First-principles data

Q: What does r2SCAN meta-GGA give for orthorhombic CoNi3 [Imm2]?
A: The elastic constant C11 is 392 GPa, the elastic constant C12 is 129 GPa, the elastic constant C13 is 151 GPa, the elastic constant C22 is 397 GPa, the elastic constant C23 is 143 GPa and the elastic constant C33 is 363 GPa.

Task: estimate the r2SCAN meta-GGA result for monoclinic MgSi [P21/m].
Answer: elastic constant C46 -3.1 GPa

Q: What does r2SCAN meta-GGA give for monoclinic Ag3SiF7 [Cm]?
A: The elastic constant C46 is -9.7 GPa.

Task: estimate the r2SCAN meta-GGA result for orthorhombic La2PdCuGe4 [Amm2].
Answer: elastic constant C11 139 GPa, elastic constant C12 58.5 GPa, elastic constant C13 80.3 GPa, elastic constant C22 128 GPa, elastic constant C23 69.7 GPa and elastic constant C33 156 GPa

Task: estimate the r2SCAN meta-GGA result for YMg2Zn2 [I4/mmm] (remark: elastically unstable).
Answer: elastic constant C11 53.1 GPa, elastic constant C12 73.4 GPa, elastic constant C13 45.9 GPa, elastic constant C33 96.5 GPa, elastic constant C44 41.0 GPa and elastic constant C66 52.4 GPa

Task: estimate the r2SCAN meta-GGA result for rhombohedral CaScMg2Au4 [R-3m].
Answer: elastic constant C11 128 GPa, elastic constant C12 67.3 GPa, elastic constant C13 59.9 GPa, elastic constant C33 79.5 GPa, elastic constant C44 25.9 GPa and elastic constant C14 -7.5 GPa

Task: estimate the r2SCAN meta-GGA result for monoclinic WPd2Pt2 [C2/m].
Answer: elastic constant C46 -11.4 GPa

Task: estimate the r²SCAN+rVV10 result for triclinic C7H4Ag2O6S [P-1].
Answer: elastic constant C45 1.9 GPa, elastic constant C46 0.6 GPa and elastic constant C56 -1.0 GPa

Q: What does r2SCAN meta-GGA give for orthorhombic Ni3Ir [Pmmn]?
A: The elastic constant C44 is 91.7 GPa, the elastic constant C55 is 51.2 GPa and the elastic constant C66 is 61.0 GPa.

Q: What does r2SCAN meta-GGA give for monoclinic LaNi3CuAl [P2/m]?
A: The elastic constant C46 is 14.3 GPa.

Q: What does r²SCAN+rVV10 give for monoclinic Ta2MoSe6 [C2/m]?
A: The elastic constant C46 is 18.5 GPa.

Q: What does r2SCAN meta-GGA give for hexagonal Ba(ClO4)2·3H2O [P63/m]?
A: The elastic constant C11 is 46.4 GPa, the elastic constant C12 is 21.2 GPa, the elastic constant C13 is 12.9 GPa, the elastic constant C33 is 61.4 GPa and the elastic constant C44 is 5.5 GPa.

Task: estimate the r²SCAN+U result for Mg3V4(PO4)6 [P-1].
Answer: elastic constant C24 10.2 GPa, elastic constant C25 -8.2 GPa, elastic constant C26 -1.6 GPa, elastic constant C34 0.6 GPa, elastic constant C35 -9.4 GPa and elastic constant C36 -1.6 GPa

Q: What does r2SCAN meta-GGA give for cubic Rh3Pt [Pm-3m]?
A: The elastic constant C11 is 426 GPa, the elastic constant C12 is 208 GPa and the elastic constant C44 is 170 GPa.

Q: What does r2SCAN meta-GGA give for monoclinic AgAu6Zn2 [C2/m]?
A: The elastic constant C46 is 6.6 GPa.

Task: estimate the r2SCAN meta-GGA result for orthorhombic Sc6Pd5Ge [Immm].
Answer: elastic constant C11 169 GPa, elastic constant C12 96.8 GPa, elastic constant C13 84.0 GPa, elastic constant C22 155 GPa, elastic constant C23 97.5 GPa and elastic constant C33 162 GPa